First-principles data

(100) silicon with a 2×1 dimer reconstruction and every dimer atom singly Cl-terminated, etch step Cl2(g) → Cl (on the site's neighbour Si) + Cl (on the site's own Si), with the surface's Si-Si parted (the first reaction of Cl2 near the Si-O back bond of (*O)(*Si)(*SiCl)SiCl; O inserted in one of its back bonds), cell area 1.18 nm² by transition-state theory on rev-vdW-DF2//r2SCAN+rVV10 (remark: r2SCAN+rVV10 missed its lab check on barriers; another bond may react more easily) → log10 reaction rate (s⁻¹ per free site, from gas, 1 Torr, 25 °C) -2.4, log10 reaction rate (s⁻¹ per free site, from gas, 1 Torr, 250 °C) -0.3, log10 reaction rate (s⁻¹ per free site, from gas, 1 Torr, 600 °C) 1.0, log10 k (k in s⁻¹, reaction from the adsorbed state, 25 °C) 4.2, log10 k (k in s⁻¹, reaction from the adsorbed state, 250 °C) 7.5
amorphous-phase AlOF, ligand transfer F* + SiHCl(CH3)2 → Cl* + SiHF(CH3)2, which hands Cl to a top Al atom (originally bonded to 4 F and 2 O), 1.39 nm² supercell by transition-state theory on r2SCAN+rVV10 (remark: this method missed its lab check on barriers; one site of one small amorphous model; the starting site has a lower form) → log10 of the rate per empty site in s⁻¹ for gas-phase reactant at 1 Torr crossing the barrier at 150 °C -4.8, log10 of the rate per empty site in s⁻¹ for gas-phase reactant at 1 Torr crossing the barrier at 250 °C -3.8, log10 of the rate per empty site in s⁻¹ for gas-phase reactant at 1 Torr crossing the barrier at 350 °C -3.0, log10 of the surface reaction rate constant in s⁻¹ at 150 °C, from the adsorbed state -1.6, log10 of the surface reaction rate constant in s⁻¹ at 250 °C, from the adsorbed state 1.1, log10 of the surface reaction rate constant in s⁻¹ at 350 °C, from the adsorbed state 2.9
H-Ge(110) surface with each top Ge atom singly terminated, etch step (*Ge)(*GeH)GeF2 + HF(g) → (*Ge)GeF3 + *GeH2 (HF breaking the Ge-Ge chain bond; once the site has reacted with 1 HF), cell area 1.36 nm² by transition-state theory on r2SCAN+rVV10 (remark: this method missed its lab check on barriers) → log10 reaction rate (s⁻¹ per free site, from gas, 1 Torr, 25 °C) -15.3, log10 reaction rate (s⁻¹ per free site, from gas, 1 Torr, 250 °C) -7.7, log10 reaction rate (s⁻¹ per free site, from gas, 1 Torr, 600 °C) -3.5, log10 k (k in s⁻¹, reaction from the adsorbed state, 25 °C) -11.4, log10 k (k in s⁻¹, reaction from the adsorbed state, 250 °C) -1.4, log10 k (k in s⁻¹, reaction from the adsorbed state, 600 °C) 3.9
4H-SiC(0001) with single-bilayer steps and hydrogen passivation everywhere but the reaction site, reaction GeH4(g) → GeH3* + H* (dissociative adsorption; GeH3 goes to the C atom and H to the Si atom) at an atom of a step's edge and the lower terrace's nearest (bare C and bare Si), 2.62 nm² supercell by transition-state theory on r2SCAN+rVV10 (remark: this method missed its lab check on barriers; a barrierless path may exist; a lower path may exist) → base-10 logarithm of the per-site rate (s⁻¹, per free site) of barrier crossing from the gas at 1 Torr and 1100 °C 3.8, base-10 logarithm of the per-site rate (s⁻¹, per free site) of barrier crossing from the gas at 1 Torr and 1350 °C 3.9, base-10 logarithm of the per-site rate (s⁻¹, per free site) of barrier crossing from the gas at 1 Torr and 1600 °C 4.0